crystal  symmetry  case  functional  result
cubic WS3  Pm-3m, #221  -  PET-MAD-S 1.6 (machine-learned potential)  G_VRH 32.47 GPa; aggregate Young's modulus Y (VRH) 89.37 GPa; C11 242.2 GPa; C12 59.38 GPa; C44 13.39 GPa
epsilon-Ag3Sn  Pmmn  +1.5% biaxial strain in the (001) plane  PBEsol+D3(BJ)  N(E) within ~0.2 eV of E_F 0.273 states/eV per atom
Sn3SiO8  C2/m  -  PET-OMAD-S (machine-learned potential)  V/N 11 Å3/atom
cubic Cu3HgC  Pm-3m, #221  -  PBE  N(E) within ~0.2 eV of E_F 0.310 states/eV per atom